Calculated properties

We ran GGA-PBE on nitrogen on the oxygen site in lithium bismuthate (LiBiO3) in R-3c (16.7% N doping) and found that its total spin magnetic moment of the cell is 1 μ_B and its largest local magnetic moment (spin contribution) is 0.639 μ_B.
We ran GGA-PBE on InN6Sc5 in C2/m and found that its heat of formation is -1.5 eV atom⁻¹.
We ran GGA-PBE on the hexagonal close-packed technetium(10-10) surface (11.8 Å thick) and found that its theoretical energy band gap is 0.0 eV. In experiments on bulk Tc (hcp, P63/mmc), the band gap is 0 eV (a metal, no gap).
When the C54 titanium disilicide(001) surface (4.3 Å thick) is calculated with GGA-PBEsol (remark: doubtful: it includes the strain energy of another functional's geometry), the surface energy γ is 2.1 J/m2.
We ran HSE06+D3(BJ)-ATM on ordered In0.8Ga0.2P in Cm and found that its theoretical widest band gap in the vicinity of the Fermi level is 1.291 eV and its theoretical HOMO-LUMO gap is 1.291 eV. Experiment gives In0.8Ga0.2P (alloy, F-43m) a band gap of 1.54 eV (single crystal, 300 K, direct, absorption).
When the (11-20) surface of WC-type NbN in P-6m2 (4.4 Å film) is calculated with GGA-PBEsol, the WF is 3.9 eV. When NbN (phase not stated) is measured, the work function is 3.92 eV.
We ran GGA-PBEsol on a sheet of HfSe2 (under -0.8% of biaxial strain in its plane) and found that its IP is 5.4 eV.
When the (001) facet of elemental iron (Fe) in Fm-3m (18.7 Å thick) is calculated with GGA-PBEsol (remark: doubtful), the surface energy γ is 3.8 J/m2. As measured, Fe (phase not stated) has a mean surface energy of 1.915 J/m² (at high temperature, in vacuum or inert gas, zero creep).